a parallel bilayer of H-MoTe2 midway between AbA BcB and AbA CaC stacking (under a normal load of 0.5 GPa, stacking sequence read from the bottom, uppercase = anion) was studied in rev-vdW-DF2 (remark: not checked against measurements; sensitive to the choice of valence shells), where its energy (enthalpy) relative to AbA BcB stacking equals 27.48 meV per unit cell and its interlayer spacing between the facing atomic planes equals 3.510 Å.